Simulation summary

Q: What does PET-OMat-S (machine-learned potential) give for the (010) surface of CaSn2Se3 in C2/m (12.7 Å film)?
A: The surface energy σ is 0.32 J/m2.

Task: estimate the PET-OMAD-S (machine-learned potential) result for the (001) surface of Sc2N in I41/amd (9.5 Å film).
Answer: surface energy σ 1.19 J/m2

Q: What does HSE give for AlCa6Zn(100) surface in I4/mmm, #139 (d_slab = 5.3 Å) (remark: doubtful: it includes the strain energy of another functional's geometry)?
A: The surface energy σ is 0.54 J/m2.

Q: What does MS0 give for BeS2Zn(110) surface in I-42d, #122 (d_slab = 3.6 Å) (remark: doubtful: it includes the strain energy of another functional's geometry)?
A: The surface energy σ is 0.42 J/m2.

Task: estimate the SevenNet-l3i5 (machine-learned potential) result for MoRh4(110) surface in I4/m, #87 (d_slab = 8.5 Å).
Answer: surface energy σ 1.84 J/m2

Q: What does r²SCAN give for CSi7(100) surface in C2/m, #12 (d_slab = 7.5 Å)?
A: The surface energy σ is -0.06 J/m2.

Task: estimate the r²SCAN result for the (110) surface of MnNiSn in F-43m (6.1 Å film).
Answer: surface energy σ 1.33 J/m2

Q: What does PET-MAD-S 1.6 (machine-learned potential) give for Al2HfPd8(001) surface in Immm, #71 (d_slab = 12.2 Å)?
A: The surface energy σ is 1.61 J/m2.

Q: What does EAM (force field) give for the (100) surface of WCoPt2 in I4/mmm (5.7 Å film)?
A: The surface energy σ is 2.29 J/m2.

Task: estimate the r2SCAN+rVV10 result for AlNbO4(010) surface in C2/c, #15 (d_slab = 10.1 Å).
Answer: surface energy σ 1.96 J/m2

Task: estimate the HSE result for Cu2Ge2Mg2Y(11-20) surface in R-3m, #166 (d_slab = 10.5 Å) (remark: doubtful: it includes the strain energy of another functional's geometry).
Answer: surface energy σ 1.14 J/m2

Q: What does SevenNet-l3i5+D3(BJ) (machine-learned potential) give for O6SbSr2Y(11-20) surface in R-3, #148 (d_slab = 8.8 Å)?
A: The surface energy σ is 1.37 J/m2.

Q: What does PET-OMat-S (machine-learned potential) give for BiMg5(10-10) surface in P-62m, #189 (d_slab = 14.4 Å)?
A: The surface energy σ is 0.60 J/m2.

Task: estimate the WC result for Sb2SrTi(11-20) surface in R-3m, #166 (d_slab = 8.2 Å) (remark: doubtful: it includes the strain energy of another functional's geometry).
Answer: surface energy σ 0.79 J/m2

Q: What does HSE give for Ni2Sc2Si(010) surface in C2/c, #15 (d_slab = 7.5 Å) (remark: doubtful: it includes the strain energy of another functional's geometry)?
A: The surface energy σ is 1.75 J/m2.

Q: What does MS0 give for the (11-20) surface of MgBeZnTe3 in P3m1 (10.6 Å film) (remark: doubtful: it includes the strain energy of another functional's geometry)?
A: The surface energy σ is 0.28 J/m2.